Computed values

* B2 MnPd (space group Pm-3m), Zr substituting for Mn, 1 in 16: DFT (PBEsol) N(E) within ~0.4 eV of EF 0.674 states/eV per atom, spin polarization near EF -2.41 %, M_tot per cell 4.48 μB, highest spin magnetic moment among all atomic sites 3.939 μB
* CaMgP2Se6 (space group R3), freestanding sheet, 3-layer slab: HSE06+D3 ionization energy 6.87 eV
* Mo2RuV3 (010) (space group Cmmm), 19.2-Å-thick slab: SG4 N(E) within ~0.2 eV of EF 0.725 states/eV per atom
* HfPdZn4 (110) (space group P4/mmm), 10.6-Å-thick slab: hybrid DFT (HSE06) N(E) within ~0.2 eV of EF 0.399 states/eV per atom
* O4SnSr2 (space group Cmce), Ga substituting for Sn, 1 in every 4 substituted: DFT (PBEsol) M_tot per cell 1 μB, highest spin magnetic moment among all atomic sites 0.176 μB
* Cu7Sn (space group Fm-3m), Sb substituting for Sn, 1 in every 4 substituted: DFT (PBEsol) N(E) within ~0.4 eV of EF 0.308 states/eV per atom
* AuIN2Sr4 (space group R-3m), neutral vacancy on the Sr sublattice (site 2 of 2), 32-atom simulation cell: DFT (r2SCAN) average outward movement of the atoms coordinating the defect site 0.208 angstrom, largest atomic shift in the host crystal 0.653 angstrom
* MgZn5S5Se (space group P3m1), neutral Se vacancy, 48-atom cell: HISS calculated widest gap in the density of states around EF 2.024 eV, calculated HOMO-LUMO gap 2.024 eV
* Ga2Al5Sb7 (space group I-4m2), neutral Sb vacancy (site 1 of 4), 28-atom cell, from the pure elements: DFT (r2SCAN) formation enthalpy 3.17 eV
* BiGeTe2Y4 (space group P2/m): PET-MAD-S 1.6 (machine-learned potential) volume per atom 29.3 Å3/atom
* FePd7 (space group Fm-3m), neutral vacancy on the Pd sublattice (next to 12 Pd), 32-atom simulation cell: r2SCAN+rVV10 N(E) within ~0.4 eV of EF 0.976 states/eV per atom, spin polarization near EF -43.38 %, M_tot per cell 23.77 μB, highest spin magnetic moment among all atomic sites 3.618 μB
* C2MoSiTi2 (space group P3m1), Ge substituting for Si (6-fold site), 1 in every 8 substituted: DFT (r2SCAN) N(E) within ~0.4 eV of EF 0.392 states/eV per atom
* HgZn5S4Se2 (space group P1), neutral Hg-on-S antisite (site 1 of 4), 24-atom cell: hybrid DFT (HSE06) calculated widest gap in the density of states around EF 0.875 eV, calculated HOMO-LUMO gap 0.216 eV
* As2SiTi3Zr3 (space group P-62m): MACE-MPA-0 (machine-learned potential) volume per atom 17.5 Å3/atom
* NiSi2Sr (space group R-3m), In substituting for Si, 1 in every 16 substituted: DFT (r2SCAN) N(E) within ~0.4 eV of EF 0.374 states/eV per atom
* F8SiSr2 (001) (space group C2/m), 4.4-Å-thick slab: sX-LDA ionization energy 10.15 eV
* B2Rh5Sc2Ti (space group P4/mbm), P substituting for B, 1 in every 8 substituted: DFT (PBEsol) energy of substitution -0.25 eV
* ordered Hg0.8Zn0.2Se (space group I-4m2): DFT (PBEsol) calculated HOMO-LUMO gap 0.000 eV
* IrNiSn4 (space group P4/mmm): DFT (PBEsol) N(E) within ~0.2 eV of EF 0.329 states/eV per atom, Voigt–Reuss–Hill shear modulus 39.45 GPa, E_Hill 105.8 GPa, stiffness matrix element C11 157.9 GPa, stiffness matrix element C12 95.31 GPa, stiffness matrix element C13 80.11 GPa
* geikielite (MgO3Ti), Cr substituting for Ti, 1 in every 8 substituted: DFT (r2SCAN) M_tot per cell 2 μB, highest spin magnetic moment among all atomic sites 1.731 μB
* La3Ni7Pd2 (space group C2/m), Au substituting for Pd, 1 in every 6 substituted: r2SCAN+rVV10 N(E) within ~0.4 eV of EF 0.728 states/eV per atom
* GaSiSr (space group I41md), Na substituting for Sr, 1 in every 10 substituted: rev-vdW-DF2 (remark: doubtful: it includes the strain energy of another functional's geometry) energy of substitution 1.67 eV
* Au2CaIn (space group P63/mmc): DFT (r2SCAN) N(E) within ~0.2 eV of EF 0.368 states/eV per atom
* Mo3S4Se4Ta (space group P1), As substituting for Se (site 3 of 4), 1 in every 8 substituted: HSE06+D3(BJ) N(E) within ~0.4 eV of EF 0.295 states/eV per atom